Computed values

SevenNet-0 (machine-learned potential) run on PdMo3 (space group Pm-3n) (remark: without LO-TO splitting) finished: highest zone-center phonon = 221 cm⁻¹